Computed values

At the DFT (r2SCAN) level, an In atom (bonded to 6 O at 2.12 to 2.30 Å) in amorphous In-Ga-Zn-O (In:Ga:Zn = 1:4:1) (quenched structure 8, no defects) (remark: such values missed their lab check, which had only other elements; a learned potential made the glass) shows a ¹¹⁵In quadrupolar coupling constant C_Q of -200 MHz and a η (EFG) of 0.33.
At the LAK on r²SCAN geometries level, an In atom (bonded to 6 O; 3.06 Å from the defect) at interstitial H (charge -1; as a hydroxyl; nearest metals In at 2.4 Å, Ga at 2.4 Å, In at 2.6 Å, In at 2.6 Å and In at 3.1 Å) in amorphous In-Ga-O with In:Ga = 2:1 (remark: such values missed their lab check, which had only other elements; a learned potential made the glass; metals trap two of the electrons, and in HSE06 such forms are almost never as stable as charge +1; includes a lasting rearrangement of the glass) shows a ¹¹⁵In quadrupolar coupling constant C_Q of 135 MHz.
According to DFT (r2SCAN), an In atom (bonded to 5 O; 3.90 Å from the defect) at interstitial H (charge +1; as a hydroxyl; nearest metals In at 2.6 Å, In at 2.6 Å, In at 2.7 Å, Zn at 2.8 Å and Zn at 2.9 Å) in amorphous In-Zn-O with In:Zn = 2:1 (remark: such values missed their lab check, which had only other elements; a learned potential made the glass; the sign means little, as η is near 1) has a ¹¹⁵In quadrupolar coupling constant C_Q of 166 MHz and a η (EFG) of 0.92.
According to LAK on r²SCAN geometries, an In atom (with a share of the trapped electrons; neighbours O at 2.11, 2.34, 2.43 and 2.64 Å; nearest metal In at 2.97 Å; 1.62 Å from the defect) at an O vacancy holding one H (charge -1; as H on metal; the missing O was bonded to 3 In and 1 Zn; nearest metals In at 1.6 Å, In at 2.0 Å, Zn at 2.1 Å, In at 2.7 Å and In at 3.4 Å) in amorphous In-Ga-Zn-O (In:Ga:Zn = 5:1:3) (remark: such values missed their lab check, which had only other elements; a learned potential made the glass; it may ionize in a larger cell; metals trap two of the electrons, and in HSE06 such forms are almost never as stable as charge +1) has a ¹¹⁵In quadrupolar coupling constant C_Q of -356 MHz and a η (EFG) of 0.47.
At the LAK on r²SCAN geometries level, an In atom (bonded to 5 O; 2.44 Å from the defect) at interstitial H (charge +1; as a hydroxyl; nearest metals Ga at 2.3 Å, In at 2.4 Å, In at 2.6 Å, Ga at 2.7 Å and In at 2.9 Å) in amorphous In-Ga oxide (In:Ga = 1:2) (remark: such values missed their lab check, which had only other elements; a learned potential made the glass) shows a ¹¹⁵In quadrupolar coupling constant C_Q of -185 MHz.
According to HSE06 on r²SCAN geometries, an In atom (bonded to 6 O at 2.12 to 2.28 Å) (the lower in coupling of 2 such) in amorphous In-Ga-Zn-O (In:Ga:Zn = 4:1:1) (quenched structure 6, no defects) (remark: such values missed their lab check, which had only other elements; a learned potential made the glass) has a ¹¹⁵In quadrupolar coupling constant C_Q of 153 MHz.
At the DFT (r2SCAN) level, an In atom (bonded to 5 O; 3.27 Å from the defect) at an O vacancy with one H 2.5 Å away (charge -1; as H on metal; the missing O was bonded to 3 In and 1 Ga; the metals nearest to the vacant site are Ga at 1.6 Å, In at 2.1 Å, In at 2.2 Å, In at 2.4 Å and In at 3.6 Å) in amorphous In-Ga-Zn-O (In:Ga:Zn = 10:1:1) (remark: such values missed their lab check, which had only other elements; a learned potential made the glass; the structure isn't a minimum in HSE06; metals trap two of the electrons, and in HSE06 such forms are almost never as stable as charge +1) shows a ¹¹⁵In quadrupolar coupling constant C_Q of 161 MHz and a η (EFG) of 0.47.
At the LAK on r²SCAN geometries level, an In atom (bonded to 5 O; 2.84 Å from the defect) at interstitial H (charge +1; as a hydroxyl; nearest metals Zn at 2.4 Å, Zn at 2.4 Å, Zn at 2.7 Å, In at 2.8 Å and Ga at 2.9 Å) in reduced-density amorphous InGaZnO₄ (ρ = 5.24 g cm⁻³) (remark: such values missed their lab check, which had only other elements; a learned potential made the glass; includes a lasting rearrangement of the glass) shows a ¹¹⁵In quadrupolar coupling constant C_Q of 139 MHz.
At the LAK on r²SCAN geometries level, an In atom (bonded to 6 O; 3.66 Å from the defect) at an O vacancy (charge 0; the missing O was bonded to 1 In and 2 Ga; nearest metals Ga at 1.3 Å, Ga at 1.4 Å, In at 2.6 Å, Ga at 3.3 Å and In at 3.7 Å) in amorphous In-Ga oxide (In:Ga = 1:5) (remark: such values missed their lab check, which had only other elements; a learned potential made the glass; the sign means little, as η is near 1) shows a ¹¹⁵In quadrupolar coupling constant C_Q of 208 MHz.
According to HSE06 on r²SCAN geometries, an In atom (bonded to 4 O; 3.88 Å from the defect) at interstitial H (charge +1; as a hydroxyl; nearest metals Ga at 2.5 Å, In at 2.6 Å, In at 2.9 Å, In at 3.0 Å and In at 3.1 Å) in amorphous In-Ga oxide (In:Ga = 3:1) (remark: such values missed their lab check, which had only other elements; a learned potential made the glass) has a ¹¹⁵In quadrupolar coupling constant C_Q of -262 MHz.
At the LAK on r²SCAN geometries level, an In atom (bonded to 5 O; to 6 O without the defect; 2.59 Å from the defect) at an O vacancy (charge 0; the missing O was bonded to 3 In and 1 Ga; nearest metals Ga at 1.6 Å, In at 2.1 Å, In at 2.6 Å, In at 2.6 Å and Ga at 3.6 Å) in amorphous In-Ga-O with In:Ga = 1:1 (remark: such values missed their lab check, which had only other elements; a learned potential made the glass) shows a ¹¹⁵In quadrupolar coupling constant C_Q of 196 MHz.
At the HSE06 on r²SCAN geometries level, an In atom (bonded to 6 O; 3.64 Å from the defect) at an O vacancy holding one H (charge -1; as H on metal; the missing O was bonded to 3 In; nearest metals In at 1.7 Å, In at 1.9 Å, In at 2.3 Å, Zn at 3.0 Å and In at 3.8 Å) in amorphous In-Zn-O with In:Zn = 5:1 (remark: such values missed their lab check, which had only other elements; a learned potential made the glass; it may ionize in a larger cell; metals trap two of the electrons, and in HSE06 such forms are almost never as stable as charge +1) shows a ¹¹⁵In quadrupolar coupling constant C_Q of 131 MHz.
At the DFT (r2SCAN) level, an In atom (bonded to 6 O; 3.93 Å from the defect) at interstitial H (charge -1; as a hydroxyl; nearest metals Zn at 2.5 Å, Zn at 2.5 Å, Zn at 2.5 Å, Zn at 2.6 Å and Zn at 3.1 Å) in amorphous In-Zn-O with In:Zn = 1:5 (remark: such values missed their lab check, which had only other elements; a learned potential made the glass; it may ionize in a larger cell; metals trap two of the electrons, and in HSE06 such forms are almost never as stable as charge +1) shows a ¹¹⁵In quadrupolar coupling constant C_Q of 162 MHz and a η (EFG) of 0.46.
According to LAK on r²SCAN geometries, an In atom (bonded to 5 O; to 6 O without the defect; 2.65 Å from the defect) at an O vacancy holding two H (charge +2; as one H on metal and a hydroxyl; the missing O was bonded to 3 In and 1 Zn; nearest metals Zn at 1.7 Å, In at 2.0 Å, In at 2.6 Å, In at 3.0 Å and In at 3.6 Å) in amorphous In-Zn-O with In:Zn = 1:3 (remark: such values missed their lab check, which had only other elements; a learned potential made the glass; the sign means little, as η is near 1) has a ¹¹⁵In quadrupolar coupling constant C_Q of 189 MHz.
At the HSE06 on r²SCAN geometries level, an In atom (bonded to 5 O at 2.05 to 2.35 Å) in amorphous In-Ga-Zn-O (In:Ga:Zn = 5:1:6) (quenched structure 5, no defects) (remark: such values missed their lab check, which had only other elements; a learned potential made the glass) shows a ¹¹⁵In quadrupolar coupling constant C_Q of -239 MHz.
According to HSE06 on r²SCAN geometries, an In atom (bonded to 5 O; to 6 O without the defect; 3.80 Å from the defect) at interstitial H (charge -1; as a hydroxyl; nearest metals In at 2.4 Å, Ga at 2.5 Å, In at 2.8 Å, In at 2.8 Å and In at 3.2 Å) in amorphous In-Ga-Zn-O (In:Ga:Zn = 2:1:1) (remark: such values missed their lab check, which had only other elements; a learned potential made the glass; it may ionize in a larger cell; metals trap two of the electrons, and in HSE06 such forms are almost never as stable as charge +1; includes a lasting rearrangement of the glass) has a ¹¹⁵In quadrupolar coupling constant C_Q of 244 MHz.